Relaxed structures from a DFT study of these cases:
- an O vacancy with added NH near the interface of SiO2 on the polar faces of 4H-SiC (model 3)
- an O vacancy near the interface of SiO2 on the polar faces of 4H-SiC (model 3)

They can include metastable forms and reference structures, such as a clean host or a free molecule. Learned potentials proposed many of the starting structures, and made any amorphous part.

A periodic cell (C91H9NO61Si119, charge +1, net moment 1 μB), relaxed in r2SCAN:
281
Lattice="11.0972 0 0 -0.4268 11.089 0 -0.2774 0.1456 26.3739" pbc="T T T"
C 4.118 4.496 0.625
C 3.282 7.476 0.586
C 0.044 0.044 0.736
C 8.037 0.786 0.657
C 5.029 1.515 0.7
C 1.964 2.176 0.749
C 10.133 3.004 0.718
C 7.117 3.746 0.689
C 1.159 5.212 0.743
C 5.513 9.643 0.667
C 9.3 5.955 0.774
C 6.316 6.699 0.757
C 0.338 8.16 0.783
C 8.518 8.974 0.807
C 2.418 10.399 0.833
Si 3.719 2.744 1.236
Si 9.778 1.254 1.261
Si 6.737 2.012 1.312
Si 0.73 3.489 1.327
Si 8.845 4.23 1.304
Si 5.847 4.975 1.312
Si 2.866 5.735 1.271
Si 8.035 7.193 1.329
Si 5.02 7.934 1.29
Si 4.191 10.874 1.275
Si -0.102 6.443 1.357
Si 2.034 8.646 1.364
Si 10.237 9.435 1.393
Si 7.182 10.178 1.351
Si 1.629 0.534 1.61
C 9.739 1.261 3.192
C 6.734 2.002 3.2
C 3.73 2.745 3.166
C 0.755 3.483 3.225
C 8.861 4.22 3.205
C 5.866 4.966 3.2
C 2.89 5.716 3.183
C -0.091 6.442 3.246
C 8.027 7.199 3.22
C 5.019 7.926 3.192
C 7.176 10.147 3.229
C 4.176 10.871 3.194
C 2.048 8.648 3.254
C 10.187 9.409 3.275
C 1.623 0.527 3.403
Si 6.31 0.279 3.838
Si 8.449 2.492 3.827
Si 5.445 3.238 3.816
Si 2.466 3.984 3.824
Si 7.587 5.457 3.829
Si 4.592 6.2 3.828
Si 6.735 8.414 3.834
Si 3.353 1.03 3.877
Si 0.321 1.776 3.896
Si 10.572 4.718 3.851
Si 1.617 6.927 3.866
Si 9.735 7.679 3.868
Si 3.752 9.15 3.851
Si 0.779 9.869 3.932
Si 8.891 10.637 3.86
C 6.314 0.272 5.734
C 8.451 2.489 5.732
C 5.456 3.232 5.72
C 2.473 3.976 5.735
C 7.593 5.45 5.732
C 4.6 6.192 5.729
C 6.738 8.403 5.734
C 3.344 1.022 5.768
C 0.336 1.766 5.783
C 10.584 4.715 5.754
C 1.623 6.926 5.764
C 9.734 7.672 5.765
C 3.754 9.147 5.751
C 0.779 9.88 5.809
C 8.886 10.627 5.759
Si 6.739 1.999 6.343
Si 5.882 4.958 6.344
Si 1.628 0.53 6.394
Si 9.73 1.265 6.376
Si 3.755 2.749 6.364
Si 0.769 3.489 6.384
Si 8.877 4.217 6.355
Si 2.901 5.695 6.371
Si -0.084 6.439 6.383
Si 8.024 7.173 6.36
Si 5.031 7.911 6.36
Si 2.055 8.645 6.4
Si 10.164 9.393 6.397
Si 7.171 10.126 6.352
Si 4.186 10.867 6.371
C 6.741 1.991 8.234
C 8.887 4.215 8.249
C 5.885 4.952 8.237
C 7.174 10.115 8.24
C 1.628 0.528 8.298
C 9.74 1.259 8.263
C 3.753 2.743 8.255
C 0.775 3.484 8.289
C 2.902 5.691 8.27
C -0.076 6.44 8.282
C 8.034 7.169 8.253
C 5.032 7.902 8.252
C 2.051 8.642 8.296
C 10.173 9.392 8.291
C 4.18 10.857 8.258
Si 8.032 0.752 8.845
Si 7.174 3.723 8.846
Si 5.025 1.499 8.859
Si 2.062 2.255 8.918
Si 10.159 2.981 8.893
Si 4.18 4.459 8.887
Si 1.197 5.211 8.913
Si 9.318 5.939 8.889
Si 6.324 6.676 8.863
Si 3.329 7.409 8.907
Si 0.346 8.155 8.941
Si 8.466 8.896 8.882
Si 5.466 9.624 8.868
Si 2.477 10.367 8.906
Si -0.511 11.12 8.915
C 8.035 0.733 10.721
C 5.02 1.482 10.743
C 7.178 3.713 10.725
C 6.337 6.673 10.749
C 2.069 2.26 10.846
C 10.154 2.974 10.808
C 4.179 4.454 10.792
C 1.195 5.211 10.824
C 9.331 5.933 10.791
C 3.324 7.398 10.814
C 8.485 8.895 10.773
C 5.468 9.611 10.759
C 2.474 10.358 10.812
C -0.511 11.126 10.836
C 0.35 8.151 10.878
Si 6.747 1.967 11.269
Si 5.905 4.945 11.346
Si 1.639 0.517 11.419
Si 9.689 1.252 11.416
Si 3.809 2.732 11.448
Si 0.755 3.5 11.418
Si 8.867 4.218 11.387
Si 8.051 7.17 11.367
Si 5.044 7.882 11.379
Si 7.185 10.103 11.354
Si 4.194 10.841 11.382
Si 2.902 5.676 11.453
Si -0.08 6.413 11.499
Si 2.07 8.638 11.482
Si 10.169 9.4 11.476
C 6.755 1.909 13.069
C 5.892 4.941 13.2
C 8.073 7.201 13.236
C 7.181 10.084 13.227
C 1.663 0.48 13.345
C 1.004 3.318 13.286
C 8.806 4.233 13.254
C 5.055 7.848 13.257
C 4.211 10.815 13.271
C 9.647 1.262 13.395
C 3.919 2.708 13.424
C 2.911 5.66 13.389
C 2.102 8.633 13.417
C 10.186 9.43 13.421
C -0.07 6.384 13.461
Si 0.312 1.695 13.668
Si 6.348 0.252 13.755
Si 7.544 5.512 13.818
Si 6.761 8.354 13.806
Si 3.422 0.969 13.92
Si 8.249 2.569 13.924
Si 5.719 3.205 13.892
Si 4.65 6.121 13.881
Si 2.637 3.906 13.983
Si 9.726 7.697 13.992
Si 3.87 9.099 13.977
Si 0.828 9.879 14.024
Si 8.808 10.601 13.988
Si 1.666 6.921 14.061
Si 10.234 4.834 14.209
N 0.087 3.389 14.572
C 7.014 3.129 15.348
O 6.444 0.331 15.382
O 6.724 8.207 15.43
O 3.408 0.797 15.549
O 4.721 5.911 15.497
H 9.638 7.761 15.463
O 2.35 3.787 15.645
O 4.234 9.07 15.614
O 8.505 10.614 15.627
O 9.728 5.257 15.714
O 1.793 7.161 15.69
O 0.979 10.107 15.668
H 7.244 4.035 15.911
H 6.731 2.366 16.056
Si 0.943 3.095 16.109
Si 2.16 0.253 16.426
O 1.084 1.51 16.383
Si 5.576 8.657 16.487
Si 7.137 10.969 16.46
Si 4.623 6.005 17.099
O -0.063 3.627 17.246
Si 10.328 5.11 17.202
Si 1.811 6.845 17.284
O 6.356 9.821 17.31
O 7.885 1.097 17.451
O 0.467 6.044 17.538
O 5.23 7.457 17.506
O 3.097 5.934 17.603
O 5.41 4.778 17.76
O 2.272 10.976 17.877
O 9.218 5.567 18.261
O 1.767 7.995 18.427
Si 7.568 1.625 18.929
O 7.028 3.151 18.939
Si 5.732 4.093 19.186
O 10.448 7.789 19.453
Si 2.436 10.698 19.47
Si 9.569 6.428 19.618
O 6.455 0.707 19.674
O 8.972 1.52 19.724
O 4.473 3.212 19.698
Si 0.855 8.319 19.761
O 3.741 9.757 19.799
O 1.08 9.922 19.94
O 2.98 1.056 20.186
O 8.146 6.899 20.179
O 6.056 5.259 20.251
O 10.415 5.365 20.506
O 5.722 7.896 20.454
Si 6.682 6.641 20.805
Si 3.836 2.264 20.857
Si 4.657 9.021 20.947
O 1.27 7.656 21.187
Si 6.248 0.636 21.296
Si 9.064 1.646 21.329
O 5.03 1.602 21.727
O 9.469 3.151 21.668
O 5.499 10.194 21.699
O 2.913 3.138 21.837
O 7.611 1.224 21.946
Si 10.3 4.506 21.869
O 10.139 0.641 21.976
O 3.682 8.259 21.972
O 2.753 5.761 22.106
Si 2.405 7.335 22.301
O 6.939 6.437 22.396
O 0.64 4.209 22.513
Si 2.242 4.334 22.681
O 9.423 5.388 22.864
O 8.754 9.647 23.24
Si 9.517 11.063 23.429
Si 8.089 6.019 23.453
O 2.014 7.616 23.882
O -0.111 11.033 24.098
O 8.659 7.293 24.244
O 2.619 4.27 24.265
O 9.039 0.831 24.448
Si 8.073 8.758 24.408
O 6.468 8.655 24.516
O 7.222 2.48 24.646
O 5.171 3.982 24.646
O 7.513 5.065 24.587
O 3.977 9.104 24.677
O 5.952 11.14 24.661
O 4.104 6.393 24.759
Si 3.885 4.817 25.136
Si 3.189 7.724 25.052
Si 7.605 1.016 25.175
Si 6.678 3.861 25.222
Si 5.391 9.697 25.183
Si 0.835 0.386 25.554
O 1.379 1.958 25.701
O 8.577 9.422 25.785
O 1.753 10.535 25.78
H 4.756 1.645 25.975
H 9.893 3.171 25.993
H 0.836 5.351 26.018
H 6.058 6.835 26.036
H 9.063 6.119 26.058
H 0.062 8.315 26.059

A periodic cell (C91H9NO61Si119, charge -1, net moment 1 μB), relaxed in r2SCAN:
281
Lattice="11.0972 0 0 -0.4268 11.089 0 -0.2774 0.1456 26.3739" pbc="T T T"
C 4.12 4.496 0.598
C 3.28 7.481 0.574
C 0.043 0.051 0.732
C 8.035 0.789 0.657
C 5.033 1.525 0.691
C 1.964 2.183 0.743
C 10.135 3.01 0.716
C 7.132 3.764 0.661
C 1.159 5.218 0.735
C 6.317 6.708 0.746
C 5.51 9.646 0.662
C 9.303 5.964 0.773
C 0.338 8.17 0.778
C 8.515 8.982 0.807
C 2.418 10.408 0.825
Si 3.721 2.752 1.229
Si 9.777 1.261 1.262
Si 6.742 2.027 1.3
Si 0.732 3.496 1.328
Si 8.851 4.24 1.305
Si 5.851 4.981 1.294
Si 2.87 5.738 1.26
Si 8.036 7.201 1.33
Si 5.018 7.939 1.287
Si 4.193 10.883 1.272
Si -0.1 6.452 1.354
Si 2.036 8.654 1.36
Si 10.236 9.444 1.394
Si 7.179 10.183 1.355
Si 1.63 0.541 1.607
C 9.741 1.271 3.188
C 6.739 2.018 3.189
C 3.735 2.757 3.158
C 0.759 3.493 3.22
C 8.865 4.231 3.201
C 5.87 4.976 3.185
C 2.896 5.726 3.171
C -0.086 6.453 3.238
C 8.029 7.211 3.216
C 5.022 7.936 3.186
C 2.053 8.66 3.247
C 7.178 10.159 3.228
C 4.181 10.884 3.187
C 10.189 9.421 3.271
C 1.627 0.538 3.397
Si 6.315 0.294 3.842
Si 8.453 2.504 3.831
Si 5.451 3.251 3.816
Si 2.471 3.995 3.825
Si 7.589 5.469 3.83
Si 4.597 6.21 3.826
Si 6.738 8.427 3.841
Si 3.358 1.042 3.878
Si 0.324 1.787 3.9
Si 10.577 4.73 3.854
Si 1.622 6.938 3.864
Si 9.739 7.689 3.87
Si 3.757 9.164 3.853
Si 0.781 9.88 3.935
Si 8.893 10.648 3.865
C 6.324 0.288 5.734
C 8.457 2.504 5.731
C 5.464 3.247 5.716
C 2.482 3.99 5.729
C 10.591 4.729 5.748
C 7.599 5.466 5.727
C 4.607 6.208 5.723
C 6.745 8.422 5.735
C 3.761 9.168 5.747
C 3.352 1.037 5.761
C 0.34 1.778 5.779
C 1.629 6.941 5.754
C 9.741 7.684 5.758
C 0.782 9.893 5.805
C 8.891 10.641 5.757
Si 1.635 0.545 6.401
Si 9.734 1.277 6.389
Si 6.747 2.014 6.357
Si 3.765 2.762 6.372
Si 0.777 3.503 6.388
Si 8.885 4.233 6.363
Si 5.888 4.975 6.351
Si 2.907 5.712 6.374
Si -0.076 6.453 6.39
Si 8.032 7.19 6.367
Si 5.037 7.93 6.367
Si 2.062 8.661 6.403
Si 10.166 9.404 6.406
Si 7.18 10.144 6.373
Si 4.197 10.889 6.383
C 6.753 2.009 8.241
C 8.898 4.234 8.245
C 5.891 4.974 8.236
C 8.044 7.189 8.249
C 5.039 7.928 8.249
C 1.639 0.543 8.286
C 9.745 1.27 8.264
C 3.765 2.758 8.252
C 0.786 3.499 8.274
C 2.906 5.712 8.259
C -0.067 6.458 8.279
C 2.063 8.663 8.284
C 10.173 9.402 8.288
C 7.189 10.136 8.26
C 4.198 10.888 8.262
Si 8.04 0.777 8.891
Si 5.042 1.531 8.897
Si 2.069 2.273 8.926
Si 10.175 2.993 8.898
Si 7.185 3.74 8.854
Si 4.177 4.477 8.887
Si 1.205 5.221 8.923
Si 9.325 5.96 8.899
Si 6.335 6.706 8.865
Si 3.337 7.429 8.915
Si 0.36 8.18 8.943
Si 8.472 8.905 8.921
Si 5.477 9.651 8.889
Si 2.496 10.389 8.91
Si -0.498 11.127 8.92
C 7.187 3.747 10.72
C 6.345 6.713 10.734
C 8.049 0.771 10.774
C 5.046 1.536 10.792
C 2.078 2.275 10.828
C 10.177 2.98 10.782
C 4.166 4.48 10.769
C 1.2 5.217 10.82
C 9.341 5.955 10.79
C 3.334 7.425 10.811
C 8.487 8.893 10.826
C 5.483 9.647 10.768
C 2.508 10.389 10.788
C -0.486 11.119 10.805
C 0.372 8.186 10.856
Si 5.889 4.988 11.293
Si 1.656 0.531 11.421
Si 9.76 1.253 11.438
Si 6.771 2.029 11.365
Si 8.894 4.222 11.371
Si 8.049 7.15 11.439
Si 5.053 7.919 11.39
Si 7.193 10.131 11.404
Si 4.211 10.884 11.407
Si 3.787 2.777 11.491
Si 0.769 3.488 11.46
Si 2.898 5.701 11.463
Si -0.055 6.458 11.475
Si 2.091 8.686 11.484
Si 10.186 9.415 11.507
C 5.854 5.016 13.09
C 6.799 2.032 13.214
C 8.895 4.21 13.22
C 1.688 0.533 13.254
C 9.777 1.228 13.329
C 5.058 7.899 13.259
C 7.185 10.111 13.275
C 4.241 10.89 13.281
C 0.739 3.487 13.353
C 2.886 5.701 13.389
C -0.035 6.466 13.387
C 8.05 7.102 13.357
C 2.125 8.709 13.401
C 10.192 9.424 13.445
C 3.817 2.794 13.468
Si 6.361 0.331 13.811
Si 6.771 8.352 13.848
Si 3.389 1.01 13.937
Si 8.506 2.493 13.875
Si 5.65 3.36 13.922
Si 10.533 4.741 13.918
Si 7.511 5.293 13.893
Si 4.63 6.169 13.851
Si 0.411 1.705 13.971
Si 1.68 7.004 14.027
Si 9.746 7.669 14.008
Si 3.883 9.176 13.979
Si 8.848 10.633 13.997
Si 2.421 3.975 14.053
Si 0.848 9.968 14.051
H 8.547 2.484 15.349
C 6.767 4.178 15.267
O 6.453 0.502 15.429
O 3.395 0.801 15.537
O 10.148 4.868 15.52
O 4.729 6.009 15.48
H 9.721 7.656 15.49
O 6.737 8.225 15.473
N 0.704 1.58 15.634
O 4.275 9.145 15.602
O 8.501 10.677 15.632
O 2.098 3.965 15.688
O 1.805 7.236 15.657
O 0.993 10.184 15.658
H 6.967 4.008 16.315
Si 2.068 0.487 16.487
Si 5.588 8.739 16.499
Si 7.156 11.087 16.465
Si 1.24 2.845 16.607
Si 10.478 4.947 17.094
Si 4.622 6.091 17.084
Si 1.799 6.861 17.233
O 6.377 9.915 17.299
O 7.921 1.2 17.475
O 2.159 1.905 17.519
O 0.059 3.547 17.495
O 0.467 6.046 17.451
O 5.221 7.54 17.518
O 3.102 5.981 17.567
O 5.388 4.884 17.813
O 2.216 10.649 17.773
O 9.252 5.49 18.018
O 1.731 7.924 18.455
Si 7.555 1.706 18.94
O 6.957 3.206 18.965
Si 5.631 4.11 19.203
Si 9.529 6.274 19.435
Si 2.386 10.583 19.355
O 10.402 7.656 19.453
O 4.387 3.179 19.637
O 6.481 0.72 19.66
O 8.935 1.675 19.792
Si 0.802 8.234 19.756
O 3.72 9.672 19.752
O 8.069 6.689 19.979
O 1.049 9.827 19.972
O 2.964 0.93 20.126
O 10.312 5.161 20.345
O 5.904 5.214 20.358
O 5.744 7.878 20.448
Si 3.762 2.181 20.758
Si 6.664 6.585 20.757
Si 4.636 8.985 20.901
O 1.222 7.556 21.192
Si 6.208 0.621 21.264
Si 8.993 1.696 21.396
O 4.979 1.583 21.661
O 5.462 10.174 21.658
O 2.857 3.061 21.772
Si 10.287 4.505 21.816
O 9.371 3.178 21.885
O 3.67 8.214 21.943
O 10.088 0.663 21.982
O 7.55 1.201 21.977
O 2.784 5.718 22.093
O 7.027 6.467 22.345
Si 2.396 7.288 22.271
O 0.641 4.208 22.442
Si 2.248 4.283 22.619
O 9.551 5.573 22.755
O 8.756 9.633 23.246
Si 8.168 6.034 23.396
Si 9.502 11.063 23.423
O 2.008 7.591 23.86
O -0.123 11.043 24.093
O 2.653 4.22 24.211
O 8.634 7.28 24.298
Si 8.06 8.753 24.412
O 9.026 0.818 24.456
O 7.656 4.964 24.466
O 6.454 8.649 24.51
O 7.179 2.449 24.648
O 5.224 4.057 24.613
O 4.09 6.394 24.746
O 3.963 9.104 24.669
O 5.94 11.128 24.661
Si 3.174 7.721 25.032
Si 3.89 4.813 25.099
Si 7.592 0.999 25.177
Si 6.724 3.875 25.181
Si 5.378 9.688 25.179
Si 0.827 0.395 25.547
O 1.372 1.968 25.695
O 8.557 9.435 25.783
O 1.75 10.548 25.773
H 4.761 1.655 25.966
H 9.894 3.178 25.991
H 0.833 5.356 26.01
H 6.059 6.85 26.025
H 9.059 6.126 26.056
H 0.061 8.326 26.054

A periodic cell (C91H9NO61Si119), relaxed in r2SCAN:
281
Lattice="11.0972 0 0 -0.4268 11.089 0 -0.2774 0.1456 26.3739" pbc="T T T"
C 4.12 4.5 0.591
C 3.272 7.488 0.573
C 0.036 0.055 0.734
C 8.03 0.792 0.657
C 5.027 1.528 0.683
C 1.957 2.186 0.737
C 10.127 3.014 0.713
C 7.131 3.768 0.661
C 1.151 5.223 0.728
C 6.31 6.712 0.745
C 5.508 9.649 0.662
C 9.294 5.969 0.777
C 0.33 8.175 0.775
C 8.507 8.986 0.805
C 2.414 10.412 0.828
Si 3.713 2.755 1.217
Si 2.863 5.742 1.248
Si 9.77 1.265 1.258
Si 6.735 2.03 1.292
Si 0.723 3.5 1.318
Si 8.845 4.244 1.304
Si 5.846 4.984 1.288
Si 8.026 7.207 1.326
Si 5.01 7.944 1.284
Si 4.188 10.886 1.267
Si -0.108 6.458 1.35
Si 2.027 8.659 1.358
Si 10.226 9.448 1.39
Si 7.172 10.187 1.354
Si 1.623 0.546 1.605
C 3.719 2.76 3.15
C 9.726 1.275 3.186
C 6.723 2.022 3.184
C 0.743 3.498 3.214
C 8.85 4.236 3.2
C 5.855 4.98 3.18
C 2.881 5.73 3.163
C -0.101 6.459 3.236
C 8.012 7.216 3.215
C 5.006 7.941 3.184
C 2.037 8.664 3.247
C 7.162 10.163 3.227
C 4.166 10.887 3.185
C 10.173 9.424 3.269
C 1.611 0.542 3.396
Si 6.298 0.298 3.835
Si 8.435 2.509 3.821
Si 5.433 3.255 3.804
Si 2.455 4 3.811
Si 10.56 4.736 3.844
Si 7.572 5.475 3.822
Si 4.58 6.215 3.817
Si 6.72 8.431 3.835
Si 3.74 9.167 3.847
Si 3.341 1.047 3.87
Si 0.306 1.792 3.89
Si 1.607 6.942 3.856
Si 9.721 7.695 3.864
Si 0.763 9.883 3.929
Si 8.876 10.651 3.858
C 6.298 0.292 5.731
C 8.432 2.509 5.723
C 5.439 3.253 5.708
C 2.459 3.996 5.718
C 10.566 4.737 5.739
C 7.573 5.473 5.722
C 4.584 6.213 5.718
C 6.717 8.425 5.733
C 3.737 9.169 5.746
C 3.326 1.041 5.759
C 0.315 1.783 5.771
C 1.608 6.946 5.751
C 9.714 7.691 5.758
C 0.756 9.895 5.803
C 8.864 10.643 5.752
Si 6.72 2.02 6.338
Si 8.859 4.241 6.345
Si 5.863 4.981 6.338
Si 1.605 0.546 6.387
Si 9.707 1.28 6.372
Si 3.738 2.77 6.356
Si 0.752 3.511 6.367
Si 2.884 5.717 6.362
Si -0.1 6.461 6.376
Si 8.002 7.197 6.36
Si 5.012 7.931 6.364
Si 2.037 8.664 6.398
Si 10.138 9.41 6.401
Si 7.153 10.145 6.362
Si 4.169 10.89 6.372
C 9.706 1.273 8.25
C 6.717 2.017 8.225
C 3.729 2.766 8.245
C 8.865 4.245 8.23
C 5.862 4.979 8.232
C 1.597 0.543 8.278
C 0.754 3.51 8.253
C 2.881 5.718 8.256
C -0.094 6.471 8.267
C 8.006 7.197 8.25
C 5.008 7.924 8.258
C 2.032 8.668 8.288
C 10.137 9.411 8.292
C 7.152 10.135 8.254
C 4.16 10.885 8.257
Si 7.154 3.748 8.833
Si 10.98 0.049 8.919
Si 7.996 0.778 8.859
Si 5.005 1.528 8.86
Si 2.023 2.272 8.888
Si 10.141 2.997 8.861
Si 4.152 4.488 8.877
Si 1.176 5.234 8.901
Si 9.298 5.977 8.875
Si 6.304 6.701 8.872
Si 3.301 7.433 8.917
Si 0.325 8.192 8.938
Si 8.438 8.91 8.919
Si 5.44 9.648 8.882
Si 2.452 10.396 8.907
C 7.982 0.765 10.74
C 10.141 2.984 10.733
C 7.164 3.749 10.709
C 4.996 1.529 10.755
C 2.009 2.271 10.786
C 4.148 4.484 10.781
C 1.173 5.236 10.797
C 9.318 5.983 10.759
C 6.312 6.698 10.768
C 3.293 7.427 10.828
C 8.445 8.898 10.837
C 5.436 9.637 10.768
C 2.447 10.403 10.799
C 10.539 11.144 10.824
C 0.331 8.21 10.857
Si 6.725 2.022 11.296
Si 8.898 4.245 11.304
Si 5.882 4.971 11.321
Si 1.582 0.545 11.435
Si 9.658 1.286 11.42
Si 3.704 2.756 11.374
Si 0.725 3.51 11.405
Si 8.027 7.151 11.447
Si 5.012 7.91 11.4
Si 7.143 10.128 11.397
Si 4.162 10.877 11.387
Si 2.862 5.699 11.474
Si -0.082 6.479 11.46
Si 2.043 8.696 11.491
Si 10.143 9.434 11.519
C 8.943 4.261 13.116
C 6.707 2.036 13.174
C 5.873 4.939 13.209
C 1.576 0.577 13.3
C 9.576 1.292 13.305
C 0.699 3.515 13.261
C 5.026 7.867 13.274
C 7.126 10.107 13.27
C 4.183 10.88 13.269
C 3.684 2.746 13.354
C 2.866 5.67 13.428
C -0.051 6.498 13.373
C 8.025 7.095 13.376
C 2.079 8.727 13.424
Si 5.409 3.226 13.534
C 10.145 9.461 13.48
Si 6.307 0.317 13.801
Si 3.305 0.985 13.891
Si 0.189 1.798 13.922
Si 8.36 2.68 13.899
Si 10.554 4.762 13.896
Si 7.607 5.244 13.922
Si 4.614 6.139 13.895
Si 6.738 8.345 13.86
Si 2.331 3.919 14.04
Si 1.659 7.005 14.036
Si 9.724 7.685 14.022
Si 3.847 9.156 13.971
Si 8.776 10.674 14.005
Si 0.797 10.004 14.081
C 7.629 3.846 15.323
O 6.439 0.56 15.407
O 3.42 0.87 15.508
N -0.088 1.868 15.52
O 10.315 4.922 15.525
O 4.853 5.938 15.495
H 9.71 7.655 15.503
O 6.698 8.238 15.484
O 4.233 9.149 15.598
O 8.433 10.648 15.631
O 2.071 3.65 15.654
H 6.646 3.558 15.726
O 1.836 7.209 15.667
O 1.05 10.243 15.718
H 8.254 4.006 16.194
Si 0.955 2.637 16.505
Si 5.546 8.746 16.508
Si 7.112 11.099 16.466
Si 2.394 0.222 16.594
Si 10.584 4.942 17.123
Si 4.709 6.045 17.096
Si 1.901 6.812 17.239
O 6.297 9.949 17.292
O 1.764 1.506 17.36
O 7.901 1.21 17.46
O 3.177 5.875 17.517
O 0.574 6.025 17.525
O 5.204 7.536 17.522
O 0.125 3.545 17.588
O 5.534 4.857 17.786
O 2.757 10.57 17.792
O 9.351 5.526 18.021
O 1.898 7.917 18.421
Si 7.623 1.676 18.959
O 7.08 3.197 19.018
Si 5.767 4.119 19.206
Si 9.661 6.319 19.431
O 10.544 7.701 19.417
Si 2.617 10.568 19.404
O 4.51 3.199 19.64
O 6.542 0.702 19.692
Si 0.948 8.267 19.706
O 9.022 1.592 19.769
O 1.19 9.877 19.831
O 3.865 9.647 19.908
O 8.212 6.734 20.002
O 3.109 0.966 20.06
O 6.024 5.255 20.322
O 10.446 5.229 20.359
O 5.908 7.906 20.499
Si 3.88 2.204 20.764
Si 6.807 6.594 20.773
Si 4.8 8.963 21.032
O 1.389 7.657 21.155
Si 6.301 0.624 21.306
Si 9.081 1.7 21.373
O 5.057 1.574 21.688
O 2.947 3.069 21.753
O 9.441 3.204 21.791
Si 10.375 4.516 21.803
O 5.601 10.183 21.761
O 10.151 0.672 22.002
O 7.635 1.251 21.981
O 3.842 8.147 22.04
O 2.815 5.718 22.08
Si 2.493 7.296 22.281
O 0.711 4.158 22.428
O 7.132 6.419 22.356
Si 2.311 4.274 22.61
O 9.656 5.559 22.788
O 8.739 9.647 23.244
Si 8.267 6.011 23.422
Si 9.508 11.063 23.434
O 2.03 7.607 23.844
O -0.121 11.01 24.107
O 2.704 4.209 24.2
O 8.681 7.288 24.306
Si 8.064 8.748 24.41
O 9.042 0.838 24.461
O 7.756 4.931 24.485
O 6.457 8.622 24.514
O 5.276 4.126 24.598
O 7.156 2.439 24.651
O 3.965 9.122 24.677
O 5.967 11.111 24.654
O 4.092 6.414 24.751
Si 3.175 7.739 25.036
Si 3.919 4.831 25.096
Si 7.601 0.999 25.177
Si 6.758 3.884 25.18
Si 5.391 9.681 25.179
Si 0.824 0.391 25.551
O 1.363 1.966 25.691
O 8.543 9.447 25.781
O 1.748 10.548 25.778
H 4.756 1.655 25.958
H 9.882 3.183 25.988
H 0.821 5.362 26.003
H 6.051 6.856 26.023
H 9.051 6.13 26.062
H 0.053 8.332 26.051
